CsAsO₃ (space group Cmc2₁); DFT-r2SCAN; formation energy from the elements: -1.7 eV per atom
InTi₃ (space group Pm3̄m), non-spin-polarized; DFT-r2SCAN; formation energy from the elements: -0.2 eV per atom